DFT results

Calculations on (001)-oriented polar orthorhombic Hf₀.₅Zr₀.₅O₂ (space group Pca2_1) between short-circuited (110)-oriented tungsten electrodes (8 cation planes thick, ordered alloy, bcc W strained to fit the film, abrupt single-domain model, polarization counted from cubic fluorite, with 1 O removed for each outermost cation at its top interface, at the bottom electrode) with r²SCAN+rVV10 (remark: this method missed its lab check; includes any change in the interface's bonding) yield a ΔΦB for electrons (P away from electrode − P toward electrode) of -0.55 eV, a change in electron Schottky barrier height on polarization reversal, scaled to a thick film (P away from minus toward the electrode) of -0.59 eV and a λ_eff of -0.048 Å.